First-principles data

With PBE+D3, we obtain for Ga3AlN3P (P3m1) (remark: doubtful: it includes the strain energy of another functional's geometry) a formation enthalpy of -0.57 eV atom⁻¹. With PET-OMat-S (machine-learned potential), we obtain for HfTaNb2N4 (P2/m) a formation enthalpy of -1.16 eV atom⁻¹. With PBE, we obtain for PdZr3Ni2Si3 (P3m1) a formation enthalpy of -0.46 eV atom⁻¹. With PET-OMat-S (machine-learned potential), we obtain for CsCl-type FeCo a formation enthalpy of -0.06 eV atom⁻¹. Calculations on gamma-Ge3N4 (Fd-3m) with SevenNet-l3i5+D3(BJ) (machine-learned potential) yield a formation enthalpy of -0.13 eV atom⁻¹. When Ge3N4 (phase not stated) is measured, the formation enthalpy is -67 kJ/mol (298 K). With PBEsol, we obtain for Co3PdB2 (Fmm2) a formation enthalpy of -0.15 eV atom⁻¹. Calculations on CuPd2AuSn2 (P-3m1) with r2SCAN (remark: doubtful: it includes the strain energy of another functional's geometry) yield a formation enthalpy of -0.21 eV atom⁻¹. With LDA, we obtain for Ga2Sb2Se3Te3 (Cm) a formation enthalpy of -0.17 eV atom⁻¹.